DFT results

Q: What does harmonic transition-state theory on r2SCAN+rVV10//rev-vdW-DF2 give for CH2CH dissociation into CH2 and CH on the Al-terminated (110) surface of γ-TiAl (remark: the same calculation in rev-vdW-DF2 missed its lab check on barriers; the slab's lower magnetic state isn't used)?
A: The log10 k_fwd (s⁻¹) at 200 °C is 4.8, the log10 k_fwd (s⁻¹) at 300 °C is 6.3, the log10 k_fwd (s⁻¹) at 400 °C is 7.4 and the log10 of the site-normalized backward rate constant in s⁻¹ at unit coverages, 300 °C is -2.1.

Task: estimate the harmonic transition-state theory on optB88-vdW//rev-vdW-DF2 result for the elementary step CH3OH* → CH3* + OH* over Rh(111) in the presence of 9.9 preadsorbed CO species per nm² (surface cell area 1.01 nm²) (remark: the same calculation in rev-vdW-DF2 missed its lab check on clean surfaces' barriers; the barrier may be too high, as the path starts above the reactants' lowest state).
Answer: log10 k_fwd (s⁻¹) at 200 °C -7.5, log10 k_fwd (s⁻¹) at 300 °C -3.8, log10 k_fwd (s⁻¹) at 400 °C -1.2, log10 of the site-normalized backward rate constant in s⁻¹ at unit coverages, 300 °C 1.0 and log10 of the probability of reaction per impinging gas molecule at 300 °C, provided the layer does not block it -14.6

Q: What does harmonic transition-state theory on RPBE//rev-vdW-DF2 give for the decomposition of surface-bound AlHF2 to surface-bound AlF2 and hydrogen adatom on Ru(0001)?
A: The log10 k_fwd (s⁻¹) at 200 °C is 13.0, the log10 k_fwd (s⁻¹) at 300 °C is 13.1, the log10 k_fwd (s⁻¹) at 400 °C is 13.1, the log10 of the site-normalized backward rate constant in s⁻¹ at unit coverages, 300 °C is 12.8 and the reactive sticking coefficient at 300 °C (log10) is 0.0.

Task: estimate the harmonic transition-state theory on optB88-vdW//rev-vdW-DF2 result for the elementary step acac* + HCOOH* -> Hacac* + HCOO* on the Ni(111) surface (Hacac: acetylacetone (enol), acac: acetylacetonate) (remark: the same calculation in rev-vdW-DF2 missed its lab check on barriers).
Answer: common logarithm of the rate constant of the forward reaction in s⁻¹ per site, at 200 °C and unit coverages 12.9, common logarithm of the rate constant of the forward reaction in s⁻¹ per site, at 300 °C and unit coverages 12.8, common logarithm of the rate constant of the forward reaction in s⁻¹ per site, at 400 °C and unit coverages 12.7 and log10 of the site-normalized backward rate constant in s⁻¹ at unit coverages, 300 °C 10.8

Task: estimate the harmonic transition-state theory on r2SCAN+rVV10//rev-vdW-DF2 result for SiH4(ads) → SiH3(ads) + H(ads) on Ni-terminated δ-Ni2Si(100) (axes b < a < c) (remark: the same calculation in rev-vdW-DF2 missed its lab check on barriers).
Answer: log10 k_fwd (s⁻¹) at 200 °C 11.6, log10 k_fwd (s⁻¹) at 300 °C 11.9, log10 k_fwd (s⁻¹) at 400 °C 12.0, log10 of the site-normalized backward rate constant in s⁻¹ at unit coverages, 300 °C 7.5 and reactive sticking coefficient at 300 °C (log10) 0.0

Q: What does harmonic transition-state theory on RPBE//rev-vdW-DF2 give for the elementary step CHCHCCCH* → CHCHC* + CHC* on CoSi(100) with mixed Co/Si termination?
A: The log10 k_fwd (s⁻¹) at 200 °C is 1.1, the log10 k_fwd (s⁻¹) at 300 °C is 3.3, the log10 k_fwd (s⁻¹) at 400 °C is 4.8 and the log10 of the site-normalized backward rate constant in s⁻¹ at unit coverages, 300 °C is 7.4.

Q: What does harmonic transition-state theory on optB88-vdW//rev-vdW-DF2 give for the dissociation of adsorbed CH2CC into adsorbed CH2 and C2 on Si-terminated hexagonal MoSi2(10-11) (remark: the same calculation in rev-vdW-DF2 missed its lab check on barriers; the surface itself rearranges; the barrier may be too low, as DFT didn't follow the whole path)?
A: The log10 k_fwd (s⁻¹) at 200 °C is 3.1, the log10 k_fwd (s⁻¹) at 300 °C is 4.8, the log10 k_fwd (s⁻¹) at 400 °C is 6.0 and the log10 of the site-normalized backward rate constant in s⁻¹ at unit coverages, 300 °C is 6.2.

Task: estimate the harmonic transition-state theory on rev-vdW-DF2 result for decomposition of adsorbed Mo(PF2)(PF3)3 to adsorbed Mo(PF2)(PF3)2 and adsorbed PF3 on the Mo(110) surface (remark: this method missed its lab check on barriers; no saddle, as the path falls straight to the products).
Answer: log10 k_fwd (s⁻¹) at 200 °C 10.6, log10 k_fwd (s⁻¹) at 300 °C 11.1, log10 k_fwd (s⁻¹) at 400 °C 11.5 and log10 of the site-normalized backward rate constant in s⁻¹ at unit coverages, 300 °C 7.7

Q: What does harmonic transition-state theory on RPBE//rev-vdW-DF2 give for the reaction SiH4* + Cl* → SiH3* + HCl* on Si-terminated ZrSi2(021) (axes c < a < b) (remark: probably too high; only an estimate, as no saddle converged)?
A: The common logarithm of the rate constant of the forward reaction in s⁻¹ per site, at 200 °C and unit coverages is -2.6, the common logarithm of the rate constant of the forward reaction in s⁻¹ per site, at 300 °C and unit coverages is 0.0, the common logarithm of the rate constant of the forward reaction in s⁻¹ per site, at 400 °C and unit coverages is 1.9 and the log10 of the site-normalized backward rate constant in s⁻¹ at unit coverages, 300 °C is 5.4.

Q: What does harmonic transition-state theory on r2SCAN+rVV10//rev-vdW-DF2 give for the elementary step H2* + Br* → HBr* + H* on TaSi2(10-12) with Si termination (remark: the same calculation in rev-vdW-DF2 missed its lab check on barriers; a lower path, on which other bonds change too, may exist)?
A: The common logarithm of the rate constant of the forward reaction in s⁻¹ per site, at 200 °C and unit coverages is -3.5, the common logarithm of the rate constant of the forward reaction in s⁻¹ per site, at 300 °C and unit coverages is -1.2, the common logarithm of the rate constant of the forward reaction in s⁻¹ per site, at 400 °C and unit coverages is 0.4 and the log10 of the site-normalized backward rate constant in s⁻¹ at unit coverages, 300 °C is 9.1.

Task: estimate the harmonic transition-state theory on r2SCAN+rVV10//rev-vdW-DF2 result for SiH2Cl(a) → SiHCl(a) + H(a) on the Si-terminated (110) face of Mo3Si (remark: the same calculation in rev-vdW-DF2 missed its lab check on barriers).
Answer: log10 k_fwd (s⁻¹) at 200 °C 13.0, log10 k_fwd (s⁻¹) at 300 °C 13.1, log10 k_fwd (s⁻¹) at 400 °C 13.1 and log10 of the site-normalized backward rate constant in s⁻¹ at unit coverages, 300 °C 13.1

Task: estimate the harmonic transition-state theory on RPBE//rev-vdW-DF2 result for the reaction SiI2OC(CH3)(CHC(CH3)(O))* → acac* + SiI2* on Si-terminated NiSi2(111) (acac: acetylacetonate) (remark: a reactant or product has no intact minimum; further bonds break past the saddle).
Answer: log10 k_fwd (s⁻¹) at 200 °C 1.1, log10 k_fwd (s⁻¹) at 300 °C 3.4 and log10 k_fwd (s⁻¹) at 400 °C 5.1

Task: estimate the harmonic transition-state theory on rev-vdW-DF2 result for *AlHCl → *AlH + *Cl on the Al/Rh-terminated RhAl(110) facet (remark: this method missed its lab check on barriers; a bond is so stretched that an adsorbate may be little more than its pieces).
Answer: log10 k_fwd (s⁻¹) at 200 °C 3.7, log10 k_fwd (s⁻¹) at 300 °C 5.3 and log10 k_fwd (s⁻¹) at 400 °C 6.3

Task: estimate the harmonic transition-state theory on RPBE//rev-vdW-DF2 result for the reaction cyclo[C(CCH)CCHCHCH]* → cyclo[C(CCH)CCCHCH]* + H* on Ir(211).
Answer: log10 k_fwd (s⁻¹) at 200 °C 6.2, log10 k_fwd (s⁻¹) at 300 °C 7.6, log10 k_fwd (s⁻¹) at 400 °C 8.6 and log10 of the site-normalized backward rate constant in s⁻¹ at unit coverages, 300 °C 5.2

Q: What does harmonic transition-state theory on rev-vdW-DF2 give for the reaction SiFI2* → SiI2* + F* on Si-terminated C49-TiSi2(021) (axes a < c < b) (remark: this method missed its lab check on barriers; the surface itself rearranges; only an estimate, as no saddle converged)?
A: The log10 k_fwd (s⁻¹) at 200 °C is 6.6, the log10 k_fwd (s⁻¹) at 300 °C is 7.7 and the log10 k_fwd (s⁻¹) at 400 °C is 8.4.

Q: What does harmonic transition-state theory on r2SCAN+rVV10//rev-vdW-DF2 give for the elementary step H2O* + I* → HI* + OH* on Al/Co-terminated CoAl(110) (remark: the same calculation in rev-vdW-DF2 missed its lab check on barriers; the slab's lower magnetic state isn't used)?
A: The common logarithm of the rate constant of the forward reaction in s⁻¹ per site, at 200 °C and unit coverages is -1.6, the common logarithm of the rate constant of the forward reaction in s⁻¹ per site, at 300 °C and unit coverages is 0.7, the common logarithm of the rate constant of the forward reaction in s⁻¹ per site, at 400 °C and unit coverages is 2.3 and the log10 of the site-normalized backward rate constant in s⁻¹ at unit coverages, 300 °C is 9.5.

Task: estimate the harmonic transition-state theory on rev-vdW-DF2 result for the AlH(CH3)2Br + ScBr2 → AlH(CH3)Br + Sc(CH3)Br2 reaction with all species adsorbed on Al/Sc-terminated Al3Sc(111) (remark: this method missed its lab check on barriers; the saddle is only one stage's, and another may be higher; DFT didn't follow the whole path).
Answer: common logarithm of the rate constant of the forward reaction in s⁻¹ per site, at 200 °C and unit coverages 5.4, common logarithm of the rate constant of the forward reaction in s⁻¹ per site, at 300 °C and unit coverages 6.6, common logarithm of the rate constant of the forward reaction in s⁻¹ per site, at 400 °C and unit coverages 7.5 and log10 of the site-normalized backward rate constant in s⁻¹ at unit coverages, 300 °C 5.2

Q: What does harmonic transition-state theory on RPBE//rev-vdW-DF2 give for the reaction WO2F2* → WO2F* + F* on W(110)?
A: The log10 k_fwd (s⁻¹) at 200 °C is 5.3, the log10 k_fwd (s⁻¹) at 300 °C is 6.7, the log10 k_fwd (s⁻¹) at 400 °C is 7.6, the log10 of the site-normalized backward rate constant in s⁻¹ at unit coverages, 300 °C is 4.9 and the reactive sticking coefficient at 300 °C (log10) is 0.0.

Task: estimate the harmonic transition-state theory on RPBE//rev-vdW-DF2 result for the reaction SiFN(CH3)2* → N(CH3)2* + SiF* on Si-terminated MnP-type RhSi(011) (axes b < a < c).
Answer: log10 k_fwd (s⁻¹) at 200 °C 9.0, log10 k_fwd (s⁻¹) at 300 °C 9.8 and log10 k_fwd (s⁻¹) at 400 °C 10.4

Task: estimate the harmonic transition-state theory on rev-vdW-DF2 result for the reaction Ti(CH2)* → Ti* + CH2* on Si-terminated TiSi(210) (axes b < c < a) (remark: this method missed its lab check on barriers).
Answer: log10 k_fwd (s⁻¹) at 200 °C 7.2, log10 k_fwd (s⁻¹) at 300 °C 8.4, log10 k_fwd (s⁻¹) at 400 °C 9.1 and log10 of the site-normalized backward rate constant in s⁻¹ at unit coverages, 300 °C 11.3

Q: What does harmonic transition-state theory on optB88-vdW//rev-vdW-DF2 give for the reaction SiHI* → SiH* + I* on Ni/Si-terminated NiSi(010) (axes b < a < c) (remark: the same calculation in rev-vdW-DF2 missed its lab check on barriers)?
A: The log10 k_fwd (s⁻¹) at 200 °C is 10.8, the log10 k_fwd (s⁻¹) at 300 °C is 11.2, the log10 k_fwd (s⁻¹) at 400 °C is 11.4 and the log10 of the site-normalized backward rate constant in s⁻¹ at unit coverages, 300 °C is 8.5.

Task: estimate the harmonic transition-state theory on RPBE//rev-vdW-DF2 result for *Ti(NH2)Cl3 → *Ti(NH2)Cl2 + *Cl on the N/Ti-terminated TiN(100) facet.
Answer: log10 k_fwd (s⁻¹) at 200 °C 2.2, log10 k_fwd (s⁻¹) at 300 °C 4.1, log10 k_fwd (s⁻¹) at 400 °C 5.5 and log10 of the site-normalized backward rate constant in s⁻¹ at unit coverages, 300 °C 9.6

Task: estimate the harmonic transition-state theory on optB88-vdW//rev-vdW-DF2 result for Mo(NH)Cl* → Mo(NH)* + Cl* on the Mo/N-terminated β-Mo2N(001) surface (remark: the same calculation in rev-vdW-DF2 missed its lab check on barriers).
Answer: log10 k_fwd (s⁻¹) at 200 °C 2.1, log10 k_fwd (s⁻¹) at 300 °C 3.9 and log10 k_fwd (s⁻¹) at 400 °C 5.1

Task: estimate the harmonic transition-state theory on optB88-vdW//rev-vdW-DF2 result for *CH3CCHCCH2 → *CH3CCHCCH + *H on the Al/Ir-terminated IrAl(110) facet (remark: the same calculation in rev-vdW-DF2 missed its lab check on barriers).
Answer: log10 k_fwd (s⁻¹) at 200 °C 8.6, log10 k_fwd (s⁻¹) at 300 °C 9.4, log10 k_fwd (s⁻¹) at 400 °C 9.9 and log10 of the site-normalized backward rate constant in s⁻¹ at unit coverages, 300 °C 5.1

Q: What does harmonic transition-state theory on RPBE//rev-vdW-DF2 give for *CH3CH → *CH2CH + *H on the Al/Ni-terminated NiAl(110) facet?
A: The log10 k_fwd (s⁻¹) at 200 °C is 5.7, the log10 k_fwd (s⁻¹) at 300 °C is 6.9, the log10 k_fwd (s⁻¹) at 400 °C is 7.7 and the log10 of the site-normalized backward rate constant in s⁻¹ at unit coverages, 300 °C is 7.3.

Task: estimate the harmonic transition-state theory on optB88-vdW//rev-vdW-DF2 result for the reaction SiFI* → SiI* + F* on Ru/Si-terminated CsCl-type RuSi(110) (remark: the same calculation in rev-vdW-DF2 missed its lab check on barriers).
Answer: log10 k_fwd (s⁻¹) at 200 °C 5.5, log10 k_fwd (s⁻¹) at 300 °C 6.7, log10 k_fwd (s⁻¹) at 400 °C 7.6 and log10 of the site-normalized backward rate constant in s⁻¹ at unit coverages, 300 °C 11.5

Task: estimate the harmonic transition-state theory on optB88-vdW//rev-vdW-DF2 result for cyclo[C(CHCH3)CHCHCHCH]* → cyclo[C(CHCH2)CHCHCHCH]* + H* on the Al-terminated (100) surface of RuAl (remark: the same calculation in rev-vdW-DF2 missed its lab check on barriers).
Answer: log10 k_fwd (s⁻¹) at 200 °C 1.0, log10 k_fwd (s⁻¹) at 300 °C 3.2, log10 k_fwd (s⁻¹) at 400 °C 4.7, log10 of the site-normalized backward rate constant in s⁻¹ at unit coverages, 300 °C 6.0 and reactive sticking coefficient at 300 °C (log10) 0.0

Q: What does harmonic transition-state theory on optB88-vdW//rev-vdW-DF2 give for the elementary step Ta(CH3O)2(NH3)(ad) → Ta(CH3O)(NH3)(ad) + CH3O(ad) on ε-TaN(10-11) terminated by N atoms (remark: the same calculation in rev-vdW-DF2 missed its lab check on barriers)?
A: The log10 k_fwd (s⁻¹) at 200 °C is 5.6, the log10 k_fwd (s⁻¹) at 300 °C is 7.0, the log10 k_fwd (s⁻¹) at 400 °C is 8.0 and the log10 of the site-normalized backward rate constant in s⁻¹ at unit coverages, 300 °C is 4.6.

Task: estimate the harmonic transition-state theory on r2SCAN+rVV10//rev-vdW-DF2 result for the decomposition of adsorbed cyclo[CH(SiH3)CHCHCHCH] to adsorbed cyclo[CH(SiH2)CHCHCHCH] and adsorbed H on Si-terminated PtSi(011) (cell axes b < a < c) (remark: the same calculation in rev-vdW-DF2 missed its lab check on barriers; DFT didn't follow the whole path).
Answer: log10 k_fwd (s⁻¹) at 200 °C 7.0, log10 k_fwd (s⁻¹) at 300 °C 7.8, log10 k_fwd (s⁻¹) at 400 °C 8.4, log10 of the site-normalized backward rate constant in s⁻¹ at unit coverages, 300 °C -0.6 and reactive sticking coefficient at 300 °C (log10) 0.0

Q: What does harmonic transition-state theory on r2SCAN+rVV10//rev-vdW-DF2 give for the step from cyclo[C(O)CH2CHCHCHCH2CH2CH]* and O* (initial state) to cyclo[C(O)CH2CHCHCHCHCH2CH]* and OH* (final state) on the Cu(111) facet (remark: the same calculation in rev-vdW-DF2 missed its lab check on barriers)?
A: The common logarithm of the rate constant of the forward reaction in s⁻¹ per site, at 200 °C and unit coverages is 7.9, the common logarithm of the rate constant of the forward reaction in s⁻¹ per site, at 300 °C and unit coverages is 8.8, the common logarithm of the rate constant of the forward reaction in s⁻¹ per site, at 400 °C and unit coverages is 9.4 and the log10 of the site-normalized backward rate constant in s⁻¹ at unit coverages, 300 °C is 4.6.

Task: estimate the harmonic transition-state theory on RPBE//rev-vdW-DF2 result for the reaction Ti(N(CH3)2)4* + H* → Ti(N(CH3)2)3* + HN(CH3)2* on Al-terminated Al3Ti(110) (remark: only an estimate, as no saddle converged).
Answer: common logarithm of the rate constant of the forward reaction in s⁻¹ per site, at 200 °C and unit coverages 6.9, common logarithm of the rate constant of the forward reaction in s⁻¹ per site, at 300 °C and unit coverages 8.2, common logarithm of the rate constant of the forward reaction in s⁻¹ per site, at 400 °C and unit coverages 9.0 and log10 of the site-normalized backward rate constant in s⁻¹ at unit coverages, 300 °C -5.8

Task: estimate the harmonic transition-state theory on rev-vdW-DF2 result for the reaction C2H4* → 2 CH2* on Al-terminated θ-CuAl2(001) (remark: this method missed its lab check on barriers; the surface itself rearranges).
Answer: log10 k_fwd (s⁻¹) at 200 °C -4.4, log10 k_fwd (s⁻¹) at 300 °C -1.3, log10 k_fwd (s⁻¹) at 400 °C 0.9, log10 of the site-normalized backward rate constant in s⁻¹ at unit coverages, 300 °C -7.7 and reactive sticking coefficient at 300 °C (log10) -7.9